First-principles data

| crystal | space group | system | theory | remark | result |
|---|---|---|---|---|---|
| amorphous In2O3 | - | In atom (bonded to 6 O; 3.88 Å from the defect) at an O vacancy (charge 0; the missing O was bonded to 3 In; nearest metals In at 1.5 Å, In at 1.8 Å, In at 3.0 Å, In at 3.6 Å and In at 3.7 Å) | LAK on r2SCAN geometries | such values missed their lab check, which had only other elements; a learned potential made the glass | quadrupole coupling constant C_Q of ¹¹⁵In 115 MHz |
| Cu_4 cluster on α-cristobalite SiO2(101) (2.4 OSiMe3/nm², 2.4 OH/nm²) | - | no reaction with the surface | HSE06+D3(BJ)//r2SCAN+rVV10 | the same calculation in r2SCAN+rVV10 missed its lab check; may include a change of the surface itself; an atom lies within the surface; the flat form isn't level | energy of the heaped or upright form less the flat-lying form -0.32 eV |
| an isolated pair of neutral Cl and Xe atoms | - | lowest electronic state found, spin-unrestricted | scalar-relativistic PBE0 | unlike r2SCAN's | difference between the numbers of majority- and minority-spin electrons at 0.25 Å 3 |
| AlHF(a) → AlH(a) + F(a) on the Ru(0001) facet | - | - | harmonic transition-state theory on rev-vdW-DF2 | this method missed its lab check on barriers | log10 of the forward rate constant in s⁻¹ at 200 °C -8.1; log10 of the forward rate constant in s⁻¹ at 300 °C -4.4; log10 of the forward rate constant in s⁻¹ at 400 °C -1.8; log10 of the reverse rate coefficient in s⁻¹ per surface site at 300 °C, for unit coverages of the reacting species 11.1 |
| gas-phase reaction Al(Me-amd)(CH3)2 → Al(CH3)2 + Me-amd | - | Me-amd: N,N'-dimethylacetamidinate | CCSD(T)//PBE0-D3(BJ) | not checked against measurements; the program warned about an electronic state | Δ_rH(298 K) 519.4 kJ/mol |
| β-Si3N4 | - | B_{Si}-H_{i}, charge 0, C1 symmetry, local vibrational mode: the 3rd highest of 4, mainly a stretch of N-B | HSE06 at r2SCAN's lattice | may lie within the host's longitudinal optical band | ω_harm 1171 cm^-1 |
| a-InGaZnO4 cooled at a rate of 270 × 10¹² K/s | - | O atom (bonded to 2 In and 2 Zn; 3.73 Å from the defect) at an O vacancy holding two H (charge +2; as one H on metal and a hydroxyl; the missing O was bonded to 2 In and 1 Ga; nearest metals Ga at 1.8 Å, In at 2.4 Å, Zn at 2.9 Å, In at 3.0 Å and In at 3.7 Å) | r²SCAN | not checked against measurements; a learned potential made the glass; without the cell's charged background, about 0.2 eV higher per unit of positive charge; with the core hole its sign may differ | O 1s binding energy shift in the initial-state approximation, relative to the O mean in the pristine film -0.36 eV; initial-state O 1s core-level binding energy shift relative to the same atom in the defect-free structure 0.21 eV |
| pristine tungsten (100) surface | - | one impact of a neutral 25 eV He atom, incidence along the surface normal, impact parameter 1.27 Å with respect to first-layer W and 1.01 Å with respect to W at 1.5 Å depth, surface temperature 0 K, depth counted downward from the top host atom | r2SCAN molecular dynamics | one trajectory, not a mean | net potential-energy increase ΔE_p after 73.3 fs 2.47 eV |
| the gas-phase dissociative electron attachment e⁻ + Sn(OMe)3 → Sn(OMe)2 + OCH3⁻ | - | - | ωB97M-V//ωB97X-D3(BJ) | not checked against measurements | thermochemical threshold at 0 K -0.32 eV |
| thermal ALD growth of Mo on the Mo(321) surface by alternating (C5H5)2MoH2 and O3 pulses | - | doses: 10 Pa for 2 s then 100 Pa for 10 s, with 5 s purges | a mean-field microkinetic model on rev-vdW-DF2 (worse than guessing on published processes) | this model missed its lab check; every site acts as a step edge in the model; the precursor already loosens a ligand as it lands; the model has no sink for the precursor's carbon, so any that stays limits growth; saturation is unsure, as dense layers rebuild the surface; by-products leave only because the model's crowding weakens their binding; self-limited growth, with solid MoO2 favoured; the cycles swing, perhaps falsely, and their mean is taken | net GPC (Mo, 100 °C) 0.48 atoms/nm² |
| ionization equilibrium [Au(NH3)(H2O)]⁺ ⇌ H⁺ + [Au(NH3)(OH)] in aqueous media | - | - | PBE0-D3(BJ)/SMD//B3LYP-D4 with 12 explicit outer waters | the same calculation in ωB97M-V/SMD missed its lab check; the method's mean absolute error on like measurements is 2.2 log units; a structure keeps a stray imaginary mode | acid ionization constant (pK_a) at 25 °C 2.6 |
| first transition state in the aqueous cleavage of the Si-H bond of Si(GeH3)(SiH3)(OH)-H (a cluster model of SiGe) by HF2⁻ | - | 3 further explicit waters, etchant at 1 mol/L, associative path; at this point: Si-F forms | ωB97M-V/SMD//B3LYP-D4 | - | Si–H(leaving group) Wiberg bond index 0.88; intrinsic atomic orbital partial charge on the central silicon atom 0.82 e; IAO partial charge of the leaving hydrogen atom -0.18 e; Si-F Wiberg bond order (forming bond) 0.21 |
| pristine cobalt (0001) substrate | - | C atom (in CH3; bonded to 3 H, and to 3 Co of the surface; one of 2 alike) of reacted AlMe3 (split into CH3Al (on Co) and 2 × CH3 (on Co)), areal coverage of 1.19 per square nanometer | RPBE ΔSCF on r2SCAN+rVV10 geometries | its lab check passed, but had no case like this; other products may be lower | C 1s core-electron binding energy (CEBE) from E_F on a scale anchored to one measured line 283.96 eV |
| CHOH* dissociation into CH* and OH* on the Al/Rh-terminated RhAl(110) surface | - | - | rev-vdW-DF2 | not checked against measurements | ΔE_r (each adsorbed species calculated separately) -0.53 eV |
| F_O defect in a-In-Ga-Zn-O with a cation ratio of In:Ga:Zn = 1:1:2 | - | oxygen position formerly bound to one gallium (1.83 Å) and three zinc atoms (1.95, 1.97, 2.05 Å) | r²SCAN | a learned potential made the glass; not checked against measurements; one site in one model | energy of reaction of ½F2 with the oxygen vacancy of charge 0 to give a filled site of charge +1 (Fermi level at the bottom of the conduction band, negative if energetically favourable) -4.46 eV; energy of reaction of ½F2 with the oxygen vacancy of charge +2 to give a filled site of charge +1 (Fermi level at the bottom of the conduction band, negative if energetically favourable) -4.88 eV |
| Y2CuGe6 | Amm2 | r2SCAN structure, axes b < a < c | r2SCAN + Boltzmann transport with a constant mean free path | this method missed its lab check | Hall carrier concentration n_H at 295 K (from the magnitude of the mean R_H) 0.756 ×10²² cm⁻³; Hall mobility μ_H at 295 K per nanometer of mean free path 3.35 cm²/(V s) |
| fluorinated m-HfO2(-111) with 18.3 F/nm² | - | reaction Hf* + 4 F* + 2 HCl(g) → Hf vacancy + HfF2Cl2(g) + 2 HF(g) at a top Hf atom (originally bonded to already come out onto the surface, 6.3 Å from its site, and has 6 F), rebuilt surface structure, A_cell = 1.31 nm² | r2SCAN+rVV10 | this method missed its lab check on which materials etch; the surface has many rebuilt forms, and lower ones may exist; the surface is metastable, as it has a lower form | overall ΔE per removed atom 3.22 eV |
| aluminum cluster (n = 3) on a bare TiN(111) substrate with an titanium-terminated surface | - | lowest-energy structure found, unreacted with the surface | r2SCAN+rVV10 | this method missed its lab check; the slab's magnetism may be an artefact | binding energy per atom relative to isolated adatoms (positive = bound) 0.42 eV; binding energy of one atom to the rest of the adsorbed cluster, relative to an isolated adatom (positive if bound) 0.92 eV; per-atom energy with the bulk metal as zero -0.50 eV; per-atom atomization energy of the supported cluster, to free atoms and the bare surface 4.24 eV |
| amorphous In-Ga-Zn oxide (In:Ga:Zn = 3:1:1) | - | In atom (neighbours O at 2.14, 2.16, 2.18 and 2.22 Å; nearest metal Zn at 2.96 Å; 2.17 Å from the defect) at an O vacancy (charge +1; the missing O was bonded to 4 In; nearest metals In at 2.1 Å, In at 2.2 Å, In at 2.5 Å, In at 2.6 Å and In at 3.6 Å) | r²SCAN | not checked against measurements; a learned potential made the glass; the structure isn't a minimum in HSE06; this method's Ga and In couplings were 30 to 70% too small in two measured radicals; the isotropic part lacks core polarization; this form is never the stable one in HSE06 | ¹¹⁵In Fermi contact hyperfine coupling 1501 MHz; ¹¹⁵In hyperfine coupling tensor principal component (smallest in magnitude) 1455 MHz; ¹¹⁵In hyperfine coupling tensor principal component (intermediate in magnitude) 1458 MHz; strongest principal hyperfine coupling to the indium-115 nucleus 1589 MHz |
| short-circuited RuAl(110)/Hf0.5Zr0.5O2(001)/RuAl(110) capacitor with a ferroelectric Pca2_1 film | - | 8 cation planes in the ordered alloy film, lattice mismatch taken up by straining the CsCl-type RuAl, sharp-interface monodomain model, polarization relative to the cubic fluorite parent | r2SCAN+rVV10 | not checked against measurements | out-of-plane polarization at the film center normalized to the bulk value 100 % |
| isolated slab of 7 cation layers cleaved from bulk brookite TiO2 parallel to (001) | - | clean slab, indexed to a 9.2 × 5.4 × 5.1 Å bulk cell | r2SCAN+rVV10 | not checked against measurements | interlayer spacing between cation layers 1 and 2 (numbered from the surface, averaged over both faces) 2.797 Å; interlayer spacing between cation layers 2 and 3 (numbered from the surface, averaged over both faces) 2.555 Å; interlayer spacing between cation layers 3 and 4 (numbered from the surface, averaged over both faces) 2.557 Å |
| wz-ZnO with Si and compensating vacancies on 2.08% and 2.08% of the cation lattice sites, respectively | - | fully relaxed Zn46SiO48 supercell, one special quasi-random structure | HSE06 | not checked against measurements | unit-cell parameter a 3.249 Å; unit-cell parameter c 5.210 Å |
| oxygen-deficient tetragonal Hf0.25Zr0.75O2 (P42/nmc), 4.69% of O sites vacant with no charge compensation | - | fully relaxed Zr24Hf8O61 supercell, one special quasi-random structure | r2SCAN+rVV10 | this method missed its lab check | total energy relative to the ferroelectric orthorhombic phase (Pca21) 27.4 meV per formula unit |
| stepwise complex formation [GeCl5(H2O)]⁻ + Cl⁻ ⇌ [GeCl6]²⁻ + H2O in water | - | - | DLPNO-CCSD(T)/CBS//B3LYP-D4 plus ωB97M-V/SMD solvation with no outer waters | the same calculation in ωB97M-V/SMD missed its lab check; the method's mean absolute error on like measurements is 9.5 log units | log10 of the stability constant at 25 °C 2.8 |